| Formula | Space group | Case | Functional | Remark | Result |
|---|---|---|---|---|---|
| a-GaZnO (Ga:Zn = 1:5) | - | Zn atom (bonded to 4 O; 3.90 Å from the defect) at an O vacancy with one H 2.4 Å away (charge -1; as H on metal; the missing O was bonded to 4 Zn; the metals nearest to the vacant site are Zn at 1.6 Å, Zn at 1.6 Å, Zn at 1.8 Å, Zn at 2.3 Å and Zn at 3.2 Å) | DFT (r2SCAN) | not checked against measurements; a learned potential made the glass; the structure isn't a minimum in HSE06; it may ionize in a larger cell; metals trap two of the electrons, and in HSE06 such forms are almost never as stable as charge +1; without the cell's charged background, about 0.2 eV higher per unit of positive charge; with the core hole its sign may differ | initial-state contribution to the Zn 1s binding energy shift from the average over Zn atoms in the defect-free film -0.23 eV; ΔEB(Zn 1s, initial state) with respect to the same site in the defect-free cell -0.14 eV |
| clean Ge(111)-2×2 with adatoms | - | reaction Si3H8(g) → Si3H7* + H* (dissociative adsorption; Si3H7 goes to the Ge rest atom and H to the Ge adatom) at an adatom and the nearest rest atom (bare Ge and bare Ge), 1.66 nm² cell | HSE06-D3(BJ)//r²SCAN+rVV10 | not checked against measurements | precursor-state adsorption energy before reaction (negative = bound) -0.71 eV; reaction energy ΔE, separated reactants → product -1.58 eV |
| cubic Ni3Si | Pm-3m | Mn diffusion by exchange with a vacancy, on Ni's site, paired with a vacancy of Ni | DFT (r2SCAN) | - | Q_Bader(Mn), lowest-energy state 0.67 e; Mn magnetic moment in the lowest-energy configuration 3.36 μB; relaxation volume in the lowest-energy state 0.4 Å³; minimum Mn-Ni distance in the ground state 2.40 angstrom; minimum Mn-Si distance in the ground state 2.51 angstrom |
| diamond (C) | - | O on a lattice site, net spin 0 μB at charge +2 and 1 μB at charge +1 | DD-r²SCAN | - | charge-state transition level (2+/1+) referenced to the VBM 0.35 eV; charge-state transition level (2+/1+) under the CBM 5.23 eV |
| amorphous In-Ga oxide (In:Ga = 1:2) | - | O atom (neighbours Ga at 1.80 Å (which has 5 O), Ga at 1.89 Å (6 O), In at 2.14 Å (6 O)), defect-free, quenched sample 2, 1 eV broadening, energy scale calibrated to ZnO's measured peak | LAK with a full core hole on r²SCAN geometries | not checked against measurements; a learned potential made the glass | maximum cross-section σ_max of the 1st of 2 O K-edge absorption peaks 1.11 Mb; O K-edge XAS peak cross-section (peak 2 of 2) 0.80 Mb |
| H-terminated Si(100)-(2×1) (one H per dimer atom) | - | etch step (*Si)2SiI2 → the surface without it + SiI2(g) (SiI2 leaving; once the site has reacted with 1 HI), 1.18 nm² cell | RPBE//r²SCAN+rVV10 | r2SCAN+rVV10 missed its lab check on desorption | reaction energy E_rxn with the separated products as the final state 1.40 eV |
| amorphous In-Zn oxide (In:Zn = 1:2) | - | O atom (bonded to 2 In and 2 Zn; 3.19 Å from the defect) at interstitial H (charge -1; as a hydroxyl; nearest metals Zn at 2.5 Å, In at 2.8 Å, Zn at 2.9 Å, Zn at 3.1 Å and In at 3.1 Å) | HSE06 on r²SCAN geometries | such values missed their lab check; a learned potential made the glass; it may ionize in a larger cell; metals trap two of the electrons, and in HSE06 such forms are almost never as stable as charge +1 | ¹⁷O NMR quadrupolar coupling parameter C_Q 2.25 MHz |
| rutile GeO2 | P42/mnm | vanadium (V, which isn't a vacancy) on Ge's site, charge 0, spin 1/2, about D2h symmetry, nucleus: O with 2 Ge at 1.87 to 1.90 Å and 1 V at 1.91 Å, 1.91 Å from the atom with the most spin, mean of 4 alike | hybrid DFT (HSE06) | - | isotropic ¹⁷O hyperfine constant A_iso 6.61 MHz; electron–nuclear dipolar coupling constant T for ¹⁷O (A∥ = A_iso + 2T) 2.51 MHz; ¹⁷O CQ 5.12 MHz; asymmetry of the EFG tensor 0.73; N↑ − N↓ in the atom's Voronoi cell 0.000 electrons; s contribution to the site's PAW-sphere spin magnetisation -0.001 electrons |
| amorphous In-Ga oxide (In:Ga = 2:1) | - | In atom (bonded to 6 O; 2.93 Å from the defect) at interstitial H (charge +1; as a hydroxyl; nearest metals In at 2.5 Å, Ga at 2.6 Å, In at 2.6 Å, Ga at 2.8 Å and In at 2.8 Å) | HSE06 on r²SCAN geometries | such values missed their lab check, which had only other elements; a learned potential made the glass | C_Q(¹¹⁵In) 143 MHz |
| O vacancy with 2 La in place of 2 Hf beside it near the interface of amorphous HfO2 on monolayer MoS2 | - | 1.1 Å into the amorphous HfO2 from interface 1 | HSE06+D3(BJ) | one site in one model; the defect moves or rebonds away from this site; a lower structure may be missing; a nearby site is lower; a lower state of another sort isn't counted; a hybrid's energy for a metal is a doubtful reference; not checked against measurements | passivation reaction energy (negative if exothermic) exchanging atoms with double hcp La and hcp Hf (Fermi level at mid-gap of monolayer MoS2) 2.22 eV |
| zinc-blende GaAs | F-43m | B on Ga's site next to O on As's site, charge 0, spin 1/2, about C3v symmetry | DD-PBE0 on HSE06 geometries | this charge is never the stable one | combined contribution of all arsenic atoms to the net spin magnetisation 0.17 electrons; combined contribution of all boron atoms to the net spin magnetisation 0.54 electrons; combined contribution of all gallium atoms to the net spin magnetisation 0.26 electrons; combined contribution of all oxygen atoms to the net spin magnetisation 0.03 electrons |
| tetragonal rutile SnO2 | - | complex of N replacing O and Sb replacing Sn, charge +1, spin 1/2, about Cs symmetry, nucleus: Sn with 6 O at 2.05 to 2.09 Å, 4.71 Å from the atom with the most spin | r²SCAN on HSE06 geometries | the isotropic part lacks core polarization | a_iso(¹¹⁹Sn) 22.1 MHz; ¹¹⁹Sn dipolar hyperfine coupling T (A∥ = a_iso + 2T) 0.70 MHz |